According to the study of a defect (r²SCAN, against HSE06's band edges), F in an interstitial position (F_{i}) in Cu2GeO3 (space group Cc, no. 9) has an E_f(defect) at EF = (EV + EC)/2 for the most favorable chemical potentials of 0.26 eV and an interstitial formation energy at mid-gap (elemental reference) of -2.50 eV.
At the the study of a defect (r²SCAN, against HSE06's band edges) level, Ge-site Al (Al_{Ge}) in Ba5Ge2N6 (space group C2/c, no. 15) shows an E_f(defect) at EF = (EV + EC)/2 for the most favorable chemical potentials of 0.69 eV and a mid-gap defect formation energy minimised over sites and allowed chemical potentials of 0.69 eV.
At the the study of a defect (r²SCAN+rVV10, against HSE06's band edges) level, Na in an interstitial position (Na_{i}) in AlHg2AgSe4 (space group I-42m, no. 121) shows an E_f(defect) at EF = (EV + EC)/2 for the most favorable chemical potentials of 0.45 eV and an interstitial formation energy at mid-gap (elemental reference) of -1.55 eV.
At the the study of a defect (r²SCAN+rVV10, against HSE06's band edges) level, Sn-site Hg (Hg_{Sn}) in SnCd2SiAs4 (space group I-4, no. 82) shows an E_f(defect) at EF = (EV + EC)/2 for the most favorable chemical potentials of 1.47 eV.
At the the study of a defect (r²SCAN, against HSE06's band edges) level, Ga-site Zn (Zn_{Ga}) in ordered Ga0.2Al0.8Sb (space group Imm2, no. 44) shows an E_f(defect) at EF = (EV + EC)/2 for the most favorable chemical potentials of -0.20 eV.
At the the study of a defect (r²SCAN, against HSE06's band edges) level, interstitial Ru in Sc3RhO6 (space group R-3) shows an E_f(defect) at EF = (EV + EC)/2 for the most favorable chemical potentials of 5.74 eV, an interstitial formation energy at mid-gap (elemental reference) of 5.07 eV and a mid-gap defect formation energy minimised over sites and allowed chemical potentials of 5.74 eV.
According to the study of a defect (r²SCAN, against HSE06's band edges), Y-site Fe (Fe_{Y}) in YLa3O6 (space group R-3, no. 148) has an E_f(defect) at EF = (EV + EC)/2 for the most favorable chemical potentials of 1.07 eV.
At the the study of a defect (r²SCAN, against HSE06's band edges) level, P-site Ge (Ge_{P}) in LaP7 (space group P21/c, no. 14) shows an E_f(defect) at EF = (EV + EC)/2 for the most favorable chemical potentials of 0.71 eV.